Relaxed structures from a DFT study of these cases:
- an As vacancy with added H near the interface of Al2O3 on As-terminated GaAs(001)
- an As vacancy near the interface of Al2O3 on As-terminated GaAs(001)

They can include metastable forms and reference structures, such as a clean host or a free molecule. Learned potentials proposed many of the starting structures, and made any amorphous part.

A periodic cell (Al56As55Ga48H5O78, charge -1, net moment 1 μB), relaxed in r2SCAN:
242
Lattice="11.3358 0 0 0 11.3358 0 -0.0883 -0.3394 31.3893" pbc="T T T"
As 9.635 3.456 0.073
As 3.653 3.539 0.272
As 1.16 6.542 0.295
As 7.533 7.277 0.321
As 0.876 0.376 0.394
H 0.091 5.481 0.5
As 10.323 9.997 0.554
As 4.863 10.12 0.743
As 6.569 0.563 0.938
Ga 8.581 5.258 1.418
Ga 11.172 2.496 1.645
Ga 2.716 5.257 1.723
Ga 5.387 2.662 1.764
Ga 0.049 8.044 1.84
Ga 5.906 8.146 1.896
Ga 2.768 10.988 1.898
Ga 8.586 10.912 2.097
As 7.091 3.935 3.029
As 9.854 6.648 3.145
As 4.256 6.706 3.09
As 1.336 3.819 3.184
As 4.142 1.134 3.297
As 9.956 1.126 3.321
As 1.458 9.456 3.275
As 7.161 9.501 3.474
Ga 5.675 5.284 4.532
Ga 8.431 2.534 4.609
Ga 11.288 5.262 4.591
Ga 2.737 2.504 4.711
Ga 2.884 8.039 4.652
Ga 8.571 8.006 4.746
Ga 0.026 10.936 4.665
Ga 5.624 11.002 4.69
As 4.264 3.893 6.032
As 1.417 6.644 6.04
As 1.409 1.007 6.111
As 7.078 1.073 6.062
As 9.879 3.884 6.066
As 7.066 6.628 6.077
As 4.241 9.518 6.072
As 9.97 9.5 6.088
Ga 11.3 2.432 7.476
Ga 5.656 2.466 7.489
Ga 2.844 5.264 7.479
Ga 8.483 5.253 7.534
Ga 0.046 8.085 7.499
Ga 5.682 8.099 7.469
Ga 2.836 10.925 7.528
Ga 8.512 10.941 7.46
As 4.273 1.018 8.917
As 9.922 1.003 8.903
As 1.423 3.826 8.877
As 4.271 6.681 8.885
As 9.927 6.691 8.907
As 1.437 9.49 8.944
As 7.104 9.512 8.878
As 7.082 3.825 8.951
Ga 2.831 2.42 10.334
Ga 0.013 5.247 10.295
Ga 5.668 5.276 10.337
Ga 2.882 8.07 10.341
Ga 8.507 8.107 10.34
Ga -0.008 10.913 10.344
Ga 5.708 10.923 10.326
Ga 8.523 2.397 10.358
As 1.427 0.986 11.743
As 4.243 3.869 11.744
As 9.93 3.867 11.729
As 1.457 6.625 11.714
As 4.305 9.489 11.738
As 7.16 0.934 11.779
As 7.092 6.678 11.761
As 9.907 9.507 11.778
Ga 0 2.435 13.127
Ga 5.728 2.433 13.061
Ga 0.014 8.024 13.093
Ga 2.876 10.889 13.149
Ga 2.801 5.23 13.237
Ga 8.552 5.306 13.195
Ga 5.715 8.105 13.214
Ga 8.528 10.857 13.348
As 4.353 1.014 14.449
As 1.434 9.41 14.488
As 9.995 1.066 14.608
As 1.431 3.729 14.636
As 7.154 3.785 14.554
As 4.228 6.73 14.649
As 10.025 6.665 14.592
As 7.131 9.329 14.781
Ga 5.317 4.842 15.705
Ga 0.18 10.934 15.915
Ga 2.959 2.309 15.993
Ga 5.699 10.966 15.953
Ga 8.535 2.4 16.131
Ga -0.03 5.098 16.06
Ga 2.673 8.036 16.125
Ga 8.749 7.972 16.311
As 9.653 10.094 17.133
As 3.726 10.092 17.225
As 1.922 0.532 17.39
As 7.063 0.943 17.525
As 4.207 3.803 17.49
As 9.797 3.863 17.603
As 1.354 6.486 17.582
H 5.956 2.053 17.674
H 0.263 7.543 17.711
Al 8.804 6.073 17.996
H 7.099 6.174 18.578
Al 10.031 9.869 19.432
Al 4.223 10.321 19.598
O 9.472 6.246 19.652
O 10.947 8.353 20.002
O 5.285 0.404 20.057
O 8.378 10.162 20.111
Al 7.219 0.179 20.242
Al 7.047 6.274 20.224
O 2.533 10.491 20.203
O 2.648 2.074 20.272
O 2.383 7.655 20.25
Al 1.418 0.662 20.401
O 5.034 9 20.351
Al 1.258 9.154 20.405
O 0.024 10.71 20.415
O 8.158 1.726 20.511
O 0.18 2.038 20.534
O 5.391 3.272 20.487
O 0.26 4.745 20.514
Al 1.526 6.042 20.482
O 5.242 6.189 20.54
Al 4.36 1.833 20.578
O 2.775 4.748 20.681
O 7.788 4.722 20.728
Al 4.138 7.603 20.716
Al 9.773 4.855 20.817
Al 7.123 3.141 20.938
Al 1.433 3.382 20.861
O 7.795 7.684 20.937
Al 9.649 7.527 20.996
Al 9.914 1.737 21.23
Al 4.475 4.7 21.165
Al 7.813 9.276 21.809
O 9.598 3.339 21.994
O 9.82 6.117 22.131
O 9.591 9.015 22.148
O 7.174 10.985 22.089
O 1.076 9.139 22.172
O 1.66 0.68 22.281
O 1.337 6.424 22.339
Al 10.938 10.23 22.349
O 4.329 1.642 22.354
O 10.089 0.498 22.464
O 3.823 7.647 22.469
O 6.931 2.84 22.684
O 1.416 3.508 22.798
O 4.732 4.503 22.864
Al 2.104 7.934 22.926
Al 3.274 0.378 23.012
O 3.92 10.192 23.14
O 6.668 8.616 23.188
Al 4.915 8.84 23.228
Al 8.53 3.096 23.405
Al 1.297 1.893 23.544
Al 5.371 2.517 23.494
Al 1.284 5.149 23.549
Al 7.495 0.261 23.728
Al 9.526 5.978 23.833
O 11.195 10.422 24.158
O 8.609 1.596 24.253
O 8.484 4.561 24.339
O 5.975 0.903 24.387
O 8.736 7.415 24.423
Al 10.022 0.467 24.526
O 2.682 1.192 24.488
O 2.698 5.618 24.539
O 11.263 1.887 24.596
Al 4.543 5.056 24.567
O 11.092 5.411 24.567
O 2.014 8.441 24.629
O 8.642 10.465 24.559
Al 6.688 7.706 24.807
O 4.913 8.275 24.928
O 4.916 3.321 24.961
O 6.256 5.958 25
Al 9.088 8.918 25.297
Al 0.757 9.522 25.314
Al 3.45 9.024 25.745
Al 7.489 4.941 25.815
Al 5.591 0.355 26.028
O 4.216 10.608 26.016
Al 2.824 0.559 26.163
O 7.559 8.534 26.248
O 10.707 8.783 26.24
Al 2.669 6.072 26.309
O 1.871 10.357 26.325
Al -0.029 2.033 26.371
Al 10.815 5.13 26.362
O 10.288 0.574 26.502
O 4.08 5.059 26.455
O 9.011 5.644 26.605
Al 4.7 3.417 26.725
O 4.449 1.537 26.846
O 1.686 1.881 26.828
O 6.538 3.885 26.948
O 1.076 5.666 26.942
O 3.133 7.705 26.93
O 6.976 0.06 26.954
O 10.625 3.516 26.952
Al 7.713 8.425 27.973
Al 11.118 8.727 28.053
Al 10.325 0.363 28.267
O 3.749 3.18 28.423
Al 8.85 5.669 28.389
O 7.436 6.757 28.489
Al 1.706 2.38 28.568
O 9.413 8.64 28.587
O 0.192 10.38 28.642
Al 6.938 0.162 28.667
Al 4.435 1.42 28.743
Al 6.805 3.599 28.715
O 1.023 7.655 28.663
Al 2.95 7.73 28.722
O 11.188 1.816 28.751
O 10.532 5.529 28.8
O 8.477 4.032 28.875
Al 1.023 5.771 28.876
O 5.14 -0.211 29.031
O 6.232 1.958 28.988
O 8.806 0.045 29.121
O 2.649 0.914 29.077
Al 10.544 3.585 29.106
O 1.075 3.928 29.143
O 2.89 5.929 29.067
O 7.119 9.547 29.229
O 4.845 7.809 29.266
O 5.648 4.886 29.378
O 2.939 9.447 29.359
Al 1.744 10.761 29.549
Al 3.888 4.522 29.623
Al 6.108 6.589 29.725
Al 4.75 9.558 29.732
Al 8.818 9.751 29.936
H 6.877 0.382 30.873

A periodic cell (Al56As55Ga48H5O78, net moment 2 μB), relaxed in r2SCAN:
242
Lattice="11.3358 0 0 0 11.3358 0 -0.0883 -0.3394 31.3893" pbc="T T T"
As 9.635 3.451 0.069
As 3.653 3.528 0.274
As 1.155 6.53 0.294
As 7.538 7.277 0.319
As 0.878 0.375 0.396
H 0.086 5.47 0.51
As 10.327 9.995 0.557
As 4.867 10.118 0.747
As 6.573 0.559 0.939
Ga 8.585 5.256 1.411
Ga 11.174 2.491 1.64
Ga 2.718 5.251 1.72
Ga 5.392 2.656 1.762
Ga 0.051 8.042 1.834
Ga 5.911 8.144 1.895
Ga 2.773 10.985 1.896
Ga 8.59 10.908 2.097
As 7.096 3.932 3.024
As 9.858 6.644 3.14
As 4.261 6.701 3.084
As 1.338 3.814 3.18
As 4.147 1.131 3.296
As 9.961 1.123 3.319
As 1.464 9.452 3.27
As 7.165 9.498 3.473
Ga 5.679 5.279 4.522
Ga 8.434 2.531 4.6
Ga 11.291 5.259 4.582
Ga 2.888 8.034 4.643
Ga 2.741 2.501 4.703
Ga 8.576 8 4.738
Ga 0.032 10.931 4.656
Ga 5.628 10.999 4.682
As 4.27 3.889 6.027
As 1.422 6.639 6.033
As 1.414 1.002 6.104
As 7.083 1.069 6.055
As 9.884 3.88 6.058
As 7.071 6.623 6.07
As 4.245 9.514 6.064
As 9.979 9.492 6.081
Ga 8.521 10.935 7.44
Ga 11.306 2.429 7.459
Ga 5.662 2.462 7.478
Ga 8.488 5.248 7.52
Ga 2.85 5.261 7.465
Ga 0.055 8.077 7.49
Ga 5.686 8.095 7.453
Ga 2.842 10.921 7.515
As 4.279 1.014 8.91
As 9.929 0.997 8.886
As 1.428 3.822 8.866
As 7.089 3.822 8.944
As 4.275 6.679 8.874
As 9.934 6.679 8.903
As 1.447 9.486 8.938
As 7.113 9.507 8.861
Ga 2.835 2.42 10.316
Ga 8.532 2.388 10.333
Ga 0.022 5.234 10.286
Ga 5.672 5.275 10.317
Ga 2.892 8.066 10.328
Ga 8.511 8.101 10.316
Ga 0 10.913 10.321
Ga 5.723 10.919 10.302
As 1.434 0.98 11.732
As 9.942 3.836 11.726
As 4.249 3.868 11.728
As 1.46 6.625 11.703
As 7.102 6.671 11.747
As 4.333 9.483 11.726
As 7.167 0.934 11.765
As 9.91 9.506 11.755
Ga 5.735 2.436 13.037
Ga 0.018 2.416 13.134
Ga 0.01 8.029 13.066
Ga 2.905 10.894 13.109
Ga 2.808 5.229 13.21
Ga 8.558 5.285 13.157
Ga 5.729 8.089 13.202
Ga 8.534 10.849 13.31
As 4.36 1.026 14.43
As 1.465 9.411 14.437
As 7.156 3.787 14.538
As 10.025 6.644 14.549
As 9.967 1.049 14.622
As 1.435 3.741 14.623
As 4.229 6.738 14.631
As 7.132 9.36 14.776
Ga 5.325 4.861 15.678
Ga 0.278 10.999 15.829
Ga 2.968 2.329 15.965
Ga -0.026 5.115 16.04
Ga 5.68 10.985 15.95
Ga 8.526 2.426 16.127
Ga 2.672 8.046 16.103
Ga 8.656 7.873 16.221
As 9.995 9.758 17.092
As 3.721 10.103 17.22
As 1.946 0.563 17.376
As 7.078 0.935 17.515
As 4.171 3.866 17.464
As 9.811 3.87 17.59
As 1.372 6.486 17.555
H 6.032 2.039 17.722
H 0.276 7.532 17.722
Al 8.788 6.053 18.012
H 7.093 6.172 18.583
Al 10.018 9.893 19.475
Al 4.212 10.334 19.598
O 9.474 6.249 19.653
O 10.928 8.37 19.992
O 5.282 0.416 20.058
O 8.366 10.191 20.062
Al 7.023 6.283 20.233
O 2.518 10.501 20.194
Al 7.207 0.191 20.269
O 2.641 2.076 20.282
O 2.357 7.652 20.251
O 5.019 8.997 20.319
Al 1.41 0.672 20.436
Al 1.247 9.161 20.408
O 0.016 10.728 20.406
O 8.144 1.739 20.515
O 0.172 2.049 20.545
O 5.381 3.283 20.49
O 0.252 4.756 20.529
Al 1.521 6.042 20.537
O 5.225 6.197 20.54
Al 4.354 1.842 20.599
O 2.768 4.75 20.698
O 7.778 4.737 20.731
Al 4.12 7.612 20.714
Al 9.765 4.867 20.839
Al 1.425 3.388 20.883
O 7.785 7.699 20.922
Al 7.114 3.156 20.955
Al 9.637 7.534 20.994
Al 9.905 1.75 21.244
Al 4.468 4.71 21.184
Al 7.792 9.266 21.832
O 9.584 3.351 22.003
O 9.808 6.135 22.141
O 9.576 9.035 22.125
O 7.18 10.98 22.09
O 1.057 9.145 22.171
O 1.652 0.686 22.299
O 4.324 1.654 22.367
O 1.328 6.431 22.366
Al 10.926 10.24 22.375
O 10.081 0.503 22.464
O 3.806 7.66 22.465
O 6.925 2.845 22.696
O 1.406 3.514 22.816
O 4.733 4.528 22.877
Al 2.092 7.948 22.942
Al 3.271 0.386 23.029
O 3.931 10.204 23.101
O 6.654 8.611 23.19
Al 4.9 8.84 23.242
Al 8.524 3.102 23.424
Al 5.374 2.506 23.517
Al 1.29 1.898 23.571
Al 1.279 5.154 23.581
Al 7.498 0.259 23.739
Al 9.52 5.987 23.85
O 11.188 10.429 24.173
O 8.605 1.596 24.26
O 8.476 4.57 24.348
O 5.974 0.899 24.392
O 8.731 7.43 24.424
O 2.679 1.193 24.501
Al 10.016 0.471 24.567
O 11.255 1.889 24.621
Al 4.542 5.061 24.584
O 11.084 5.42 24.584
O 2.695 5.627 24.557
O 2.01 8.465 24.637
O 8.639 10.462 24.566
Al 6.678 7.709 24.822
O 4.901 8.278 24.935
O 4.908 3.322 24.969
O 6.252 5.963 25.014
Al 9.08 8.919 25.321
Al 0.75 9.534 25.338
Al 7.483 4.946 25.831
Al 3.441 9.026 25.767
Al 5.589 0.353 26.038
O 4.211 10.611 26.008
Al 2.822 0.566 26.181
Al 2.669 6.068 26.333
O 7.548 8.536 26.258
O 10.7 8.786 26.255
O 1.868 10.364 26.348
Al -0.035 2.034 26.405
Al 10.807 5.14 26.387
O 10.28 0.567 26.511
O 4.083 5.059 26.467
O 9.002 5.655 26.612
Al 4.697 3.415 26.736
O 1.688 1.893 26.832
O 4.447 1.536 26.854
O 3.127 7.706 26.942
O 6.976 0.058 26.959
O 10.608 3.522 26.962
O 6.535 3.881 26.955
O 1.075 5.664 26.954
Al 7.701 8.423 27.985
Al 11.11 8.721 28.073
Al 10.318 0.354 28.28
O 3.738 3.177 28.43
Al 8.842 5.674 28.399
O 7.422 6.754 28.492
Al 1.716 2.388 28.574
O 9.402 8.634 28.597
Al 6.935 0.161 28.674
O 11.185 1.814 28.731
Al 6.803 3.597 28.725
O 1.02 7.653 28.678
Al 2.947 7.729 28.737
O 0.186 10.375 28.653
Al 4.432 1.418 28.755
O 10.527 5.533 28.793
O 8.473 4.036 28.881
Al 1.019 5.771 28.894
O 5.136 -0.213 29.032
O 6.228 1.957 28.994
O 8.8 0.038 29.131
O 2.646 0.911 29.077
Al 10.537 3.584 29.099
O 1.066 3.926 29.15
O 2.888 5.925 29.071
O 7.107 9.545 29.239
O 4.84 7.805 29.275
O 5.644 4.881 29.386
O 2.939 9.447 29.367
Al 3.884 4.519 29.632
Al 1.742 10.759 29.553
Al 6.101 6.584 29.733
Al 4.752 9.556 29.737
Al 8.807 9.743 29.95
H 6.878 0.382 30.874

A periodic cell (Al56As55Ga48H5O78, charge +2, net moment 2 μB), relaxed in r2SCAN:
242
Lattice="11.3358 0 0 0 11.3358 0 -0.0883 -0.3394 31.3893" pbc="T T T"
As 10.138 3.986 0.196
As 3.611 3.534 0.272
As 1.228 6.616 0.285
As 7.513 7.323 0.332
As 0.864 0.391 0.389
H 11.244 5.135 0.366
As 10.316 10.01 0.561
As 4.839 10.139 0.737
As 6.544 0.567 0.932
Ga 8.499 5.392 1.563
Ga 11.286 2.462 1.733
Ga 2.718 5.285 1.716
Ga 5.347 2.66 1.755
Ga 0.056 8.057 1.828
Ga 5.875 8.184 1.907
Ga 2.757 11.006 1.904
Ga 8.565 10.913 2.09
As 7.058 3.937 3.023
As 4.242 6.733 3.088
As 1.37 3.858 3.22
As 9.869 6.702 3.188
As 4.131 1.149 3.305
As 9.919 1.154 3.3
As 1.447 9.477 3.273
As 7.144 9.527 3.478
Ga 5.662 5.325 4.531
Ga 8.421 2.57 4.614
Ga 11.287 5.282 4.613
Ga 0.018 10.969 4.649
Ga 2.757 2.53 4.735
Ga 2.874 8.066 4.652
Ga 5.617 11.031 4.691
Ga 8.561 8.061 4.766
As 4.269 3.931 6.038
As 1.41 6.676 6.039
As 1.392 1.041 6.099
As 7.069 1.105 6.055
As 9.869 3.91 6.064
As 7.054 6.668 6.07
As 4.23 9.548 6.061
As 9.963 9.55 6.088
Ga 5.654 2.501 7.484
Ga 11.29 2.46 7.471
Ga 2.833 5.295 7.477
Ga 8.473 5.293 7.511
Ga 0.032 8.116 7.487
Ga 5.663 8.137 7.464
Ga 2.821 10.954 7.503
Ga 8.501 10.98 7.455
As 4.254 1.05 8.891
As 9.906 1.04 8.897
As 1.405 3.859 8.874
As 7.074 3.879 8.926
As 4.248 6.722 8.878
As 9.916 6.714 8.892
As 1.423 9.527 8.92
As 7.09 9.551 8.87
Ga 2.822 2.451 10.305
Ga 8.506 2.455 10.315
Ga -0.008 5.273 10.295
Ga 5.663 5.326 10.306
Ga 2.838 8.1 10.319
Ga 8.49 8.127 10.305
Ga -0.02 10.939 10.313
Ga 5.69 10.973 10.302
As 1.414 1.016 11.718
As 7.114 1.047 11.737
As 4.242 3.907 11.698
As 9.897 3.887 11.74
As 1.423 6.659 11.717
As 7.085 6.71 11.748
As 4.291 9.507 11.698
As 9.898 9.522 11.733
Ga -0.016 2.447 13.107
Ga 5.729 2.561 13.076
Ga 11.291 8.036 13.1
Ga 2.866 10.902 13.079
Ga 2.85 5.28 13.169
Ga 8.501 5.319 13.2
Ga 5.694 8.134 13.18
Ga 8.504 10.94 13.173
As 4.352 1.063 14.393
As 1.457 9.404 14.438
As 9.931 1.051 14.553
As 1.401 3.855 14.574
As 7.07 3.903 14.649
As 4.269 6.694 14.626
As 9.936 6.683 14.617
As 7.085 9.539 14.61
Ga 2.607 2.079 15.662
Ga 0.165 10.942 15.806
Ga 5.667 11.039 15.935
Ga 8.556 2.429 16.107
As 5.442 5.102 16.121
Ga 11.238 5.138 16.066
Ga 2.722 8.029 16.069
Ga 8.367 7.969 16.07
As 9.905 9.662 17.066
As 3.729 10.1 17.178
As 1.882 0.539 17.373
Ga 6.917 6.598 17.427
As 7.082 0.959 17.517
As 10.166 3.514 17.55
As 1.385 6.479 17.538
H 6.053 2.065 17.745
H 0.337 7.584 17.69
Al 8.514 5.059 18.491
H 10.469 6.447 19.028
Al 10.033 9.863 19.429
Al 4.255 10.286 19.536
O 9.707 6.153 19.555
Al 6.371 7.415 19.659
O 10.863 8.318 20.007
O 5.323 0.34 20.073
O 5.09 8.812 20.138
O 8.423 10.186 20.071
O 2.718 2.001 20.236
O 8.23 4.379 20.204
O 2.572 10.387 20.184
Al 7.263 0.155 20.274
O 2.282 7.609 20.25
O 5.468 3.288 20.393
Al 1.208 9.115 20.409
O 0.068 10.662 20.364
Al 1.48 0.594 20.453
O 0.331 4.661 20.548
Al 1.57 5.957 20.547
O 5.102 6.292 20.485
O 8.237 1.643 20.551
Al 4.436 1.824 20.568
O 0.25 1.976 20.594
O 2.836 4.683 20.68
Al 7.23 3.11 20.818
Al 3.97 7.613 20.764
O 7.739 7.773 20.779
Al 1.524 3.299 20.891
Al 9.905 4.71 20.917
Al 9.541 7.492 20.981
Al 4.566 4.733 21.122
Al 9.975 1.668 21.276
Al 7.813 9.247 21.877
O 9.714 3.272 22.083
O 9.708 6.063 22.093
O 7.199 10.94 22.098
O 9.561 8.937 22.172
O 1.037 9.082 22.18
O 1.76 0.639 22.293
O 4.388 1.724 22.333
O 1.336 6.366 22.366
Al 10.911 10.132 22.418
O 10.136 0.41 22.48
O 3.759 7.725 22.494
O 7 2.941 22.588
O 1.477 3.462 22.825
O 4.801 4.527 22.837
Al 3.398 0.419 23.025
Al 2.045 7.894 22.992
O 4.135 10.274 22.954
O 6.661 8.548 23.184
Al 4.916 8.836 23.289
Al 5.435 2.63 23.436
Al 8.562 3.074 23.416
Al 1.337 1.837 23.559
Al 1.311 5.093 23.59
Al 7.499 0.236 23.741
Al 9.516 5.955 23.836
O 8.626 1.559 24.224
O 11.182 10.348 24.205
O 8.487 4.537 24.346
O 6.002 0.956 24.353
O 8.758 7.403 24.432
Al 10.031 0.426 24.547
O 2.737 1.178 24.494
O 2.729 5.636 24.535
O -0.044 1.826 24.599
Al 4.575 5.074 24.566
O 11.092 5.392 24.556
O 8.638 10.427 24.56
O 2.03 8.465 24.661
Al 6.704 7.689 24.833
O 4.97 3.348 24.944
O 6.265 5.952 25.007
O 4.914 8.271 24.963
Al 9.107 8.895 25.331
Al 0.767 9.511 25.392
Al 7.488 4.92 25.816
Al 3.457 9.029 25.812
O 4.241 10.622 25.947
Al 5.609 0.386 25.991
Al 2.852 0.56 26.171
Al 2.694 6.069 26.323
O 7.572 8.508 26.267
O 10.715 8.754 26.291
Al -0.018 1.999 26.378
Al 10.813 5.142 26.372
O 1.911 10.348 26.372
O 10.289 0.54 26.498
O 4.098 5.051 26.454
O 8.994 5.622 26.603
Al 4.718 3.413 26.714
O 4.463 1.542 26.834
O 1.7 1.873 26.819
O 6.987 0.071 26.924
O 10.625 3.503 26.927
O 1.093 5.658 26.919
O 6.553 3.871 26.96
O 3.142 7.696 26.963
Al 7.712 8.394 27.995
Al 11.109 8.697 28.106
Al 10.317 0.331 28.268
O 3.743 3.164 28.422
Al 8.837 5.641 28.386
O 7.431 6.725 28.507
Al 6.937 0.138 28.64
Al 1.754 2.383 28.553
O 9.402 8.618 28.623
Al 4.447 1.406 28.739
O 11.166 1.806 28.715
Al 6.821 3.575 28.719
O 10.539 5.517 28.712
O 1.028 7.628 28.688
O 0.19 10.361 28.656
Al 2.955 7.711 28.761
Al 10.551 3.568 28.935
O 8.517 3.979 28.89
Al 1.034 5.752 28.858
O 5.139 -0.231 28.995
O 6.242 1.94 28.993
O 8.796 0.035 29.128
O 2.659 0.901 29.068
O 1.063 3.913 29.093
O 2.894 5.9 29.068
O 7.104 9.536 29.223
O 4.842 7.788 29.288
O 5.665 4.855 29.398
O 2.943 9.438 29.365
Al 1.752 10.754 29.545
Al 3.898 4.5 29.632
Al 6.101 6.566 29.746
Al 4.758 9.548 29.729
Al 8.796 9.739 29.958
H 6.836 0.383 30.862

A periodic cell (Al56As55Ga48H5O78, charge +2, net moment 2 μB), relaxed in r2SCAN:
242
Lattice="11.3358 0 0 0 11.3358 0 -0.0883 -0.3394 31.3893" pbc="T T T"
As 10.139 3.992 0.188
As 3.616 3.533 0.268
As 1.224 6.615 0.277
As 7.519 7.329 0.329
As 0.871 0.396 0.387
H 11.246 5.144 0.361
As 10.322 10.017 0.561
As 4.842 10.144 0.734
As 6.548 0.571 0.93
Ga 8.499 5.398 1.559
Ga 11.289 2.468 1.728
Ga 2.721 5.287 1.709
Ga 5.351 2.663 1.755
Ga 0.059 8.06 1.824
Ga 5.879 8.188 1.904
Ga 2.761 11.01 1.905
Ga 8.568 10.918 2.09
As 7.061 3.942 3.021
As 4.245 6.737 3.083
As 1.373 3.864 3.216
As 9.873 6.706 3.185
As 4.134 1.153 3.305
As 9.922 1.162 3.298
As 1.449 9.48 3.271
As 7.147 9.531 3.476
Ga 5.664 5.331 4.53
Ga 8.424 2.576 4.615
Ga 11.29 5.288 4.613
Ga 0.02 10.975 4.648
Ga 2.759 2.535 4.734
Ga 2.877 8.069 4.651
Ga 5.621 11.035 4.692
Ga 8.564 8.066 4.766
As 4.272 3.936 6.037
As 1.413 6.681 6.04
As 1.395 1.046 6.099
As 7.071 1.111 6.056
As 9.871 3.917 6.064
As 7.058 6.672 6.069
As 4.233 9.552 6.061
As 9.964 9.559 6.088
Ga 5.655 2.506 7.485
Ga 11.291 2.466 7.471
Ga 2.837 5.299 7.478
Ga 8.477 5.3 7.516
Ga 0.035 8.126 7.485
Ga 5.668 8.143 7.464
Ga 2.823 10.958 7.506
Ga 8.502 10.988 7.462
As 9.908 1.049 8.902
As 4.257 1.054 8.893
As 1.407 3.863 8.873
As 7.077 3.882 8.928
As 4.254 6.727 8.877
As 9.921 6.728 8.892
As 1.424 9.532 8.923
As 7.09 9.558 8.874
Ga 2.817 2.449 10.307
Ga 8.509 2.465 10.326
Ga 0 5.287 10.291
Ga 5.667 5.331 10.308
Ga 2.844 8.104 10.318
Ga 8.497 8.14 10.31
Ga -0.017 10.948 10.318
Ga 5.688 10.976 10.311
As 1.412 1.021 11.73
As 7.119 1.044 11.745
As 4.236 3.913 11.694
As 9.899 3.917 11.734
As 1.439 6.662 11.723
As 7.088 6.718 11.748
As 4.277 9.517 11.707
As 9.899 9.537 11.743
Ga -0.031 2.465 13.095
Ga 5.715 2.556 13.059
Ga -0.02 8.054 13.089
Ga 2.846 10.896 13.109
Ga 2.852 5.27 13.189
Ga 8.515 5.349 13.211
Ga 5.697 8.145 13.17
Ga 8.517 10.958 13.207
As 4.358 1.058 14.396
As 1.438 9.401 14.482
As 9.969 1.069 14.562
As 1.399 3.84 14.585
As 7.077 3.893 14.615
As 4.279 6.709 14.635
As 9.971 6.717 14.617
As 7.091 9.506 14.619
Ga 2.603 2.053 15.667
Ga 0.101 10.878 15.886
Ga 5.684 11.029 15.927
Ga 8.512 2.397 16.09
As 5.481 5.103 16.1
Ga 11.262 5.173 16.057
Ga 2.697 8.002 16.095
Ga 8.583 8.127 16.108
As 9.554 10.126 17.14
As 3.721 10.099 17.151
Ga 7.006 6.687 17.253
As 1.888 0.513 17.375
As 7.03 0.977 17.544
As 10.018 3.655 17.497
As 1.385 6.458 17.576
H 5.927 2.046 17.73
H 0.332 7.528 17.783
Al 8.617 5.27 18.643
Al 10.024 9.833 19.409
Al 6.25 7.386 19.506
Al 4.23 10.276 19.499
O 9.689 6.169 19.72
O 10.943 8.349 19.974
O 5.303 0.299 20.083
O 5.059 8.766 20.056
O 8.328 10.009 20.128
Al 7.249 0.11 20.239
O 2.706 1.996 20.243
O 8.153 4.373 20.208
O 2.286 7.607 20.241
O 2.561 10.39 20.171
Al 1.464 0.597 20.447
O 5.449 3.253 20.38
O 5.094 6.266 20.437
Al 1.227 9.121 20.4
O 0.037 10.673 20.416
O 8.246 1.59 20.527
Al 1.532 5.946 20.453
Al 4.421 1.794 20.561
O 0.243 1.972 20.588
O 0.316 4.636 20.57
O 2.822 4.683 20.653
Al 7.217 3.056 20.791
Al 3.953 7.584 20.761
Al 1.511 3.302 20.895
Al 9.874 4.757 20.922
O 7.607 7.632 20.89
Al 9.754 7.434 20.969
Al 4.546 4.698 21.093
Al 9.971 1.669 21.268
H 7.356 6.971 21.557
Al 7.865 9.302 21.89
O 9.688 3.271 22.06
O 9.594 8.896 22.128
O 7.205 10.96 22.111
O 9.707 6.067 22.18
O 1.064 9.081 22.174
O 1.75 0.627 22.294
O 4.378 1.709 22.33
O 1.323 6.365 22.337
Al 10.943 10.148 22.378
O 10.114 0.408 22.484
O 3.781 7.709 22.489
O 6.992 2.9 22.57
O 1.485 3.459 22.828
O 4.812 4.54 22.809
O 4.148 10.263 22.931
Al 3.392 0.4 23.017
Al 2.053 7.873 22.978
O 6.68 8.524 23.156
Al 4.93 8.832 23.283
Al 5.435 2.603 23.43
Al 8.552 3.071 23.4
Al 1.349 1.837 23.557
Al 1.302 5.1 23.571
Al 7.501 0.256 23.749
Al 9.524 5.947 23.908
O 8.63 1.569 24.236
O 11.181 10.334 24.182
O 8.47 4.526 24.343
O 5.998 0.955 24.359
O 8.744 7.412 24.45
Al 10.037 0.423 24.52
O 2.745 1.165 24.488
Al 4.573 5.073 24.54
O 2.732 5.648 24.509
O 8.635 10.421 24.541
O -0.037 1.817 24.588
O 11.105 5.388 24.592
O 2.043 8.458 24.648
Al 6.719 7.692 24.844
O 4.969 3.349 24.924
O 6.266 5.955 24.994
O 4.936 8.285 24.957
Al 9.11 8.907 25.342
Al 0.772 9.505 25.37
Al 7.475 4.907 25.809
Al 3.461 9.03 25.805
O 4.245 10.62 25.949
Al 5.611 0.385 25.997
Al 2.854 0.555 26.168
Al 2.703 6.073 26.301
O 7.573 8.526 26.277
O 10.722 8.755 26.284
Al -0.015 1.991 26.364
O 4.101 5.051 26.431
Al 10.829 5.14 26.415
O 1.914 10.34 26.356
O 10.297 0.529 26.489
O 8.985 5.613 26.585
Al 4.715 3.413 26.7
O 4.464 1.544 26.829
O 1.701 1.868 26.813
O 6.994 0.076 26.924
O 10.628 3.488 26.929
O 1.123 5.646 26.923
O 6.545 3.864 26.956
O 3.155 7.695 26.953
Al 7.718 8.4 28.003
Al 11.119 8.698 28.101
Al 10.326 0.328 28.261
O 3.746 3.168 28.414
Al 8.835 5.64 28.368
Al 1.754 2.382 28.548
O 7.436 6.729 28.504
Al 6.943 0.141 28.641
O 10.549 5.518 28.649
O 9.412 8.623 28.621
Al 4.451 1.409 28.736
O 11.175 1.799 28.718
Al 6.821 3.576 28.716
O 1.038 7.626 28.678
O 0.2 10.361 28.652
Al 2.966 7.711 28.753
Al 10.555 3.558 28.927
O 8.518 3.982 28.883
Al 1.051 5.751 28.854
O 5.144 -0.229 28.988
O 6.246 1.941 28.993
O 8.805 0.04 29.124
O 2.664 0.902 29.062
O 1.064 3.913 29.093
O 2.907 5.904 29.076
O 7.114 9.543 29.229
O 4.852 7.794 29.28
O 5.671 4.858 29.394
O 2.948 9.439 29.359
Al 1.758 10.755 29.546
Al 3.906 4.499 29.631
Al 6.106 6.569 29.745
Al 4.762 9.552 29.726
Al 8.807 9.747 29.959
H 6.84 0.387 30.859
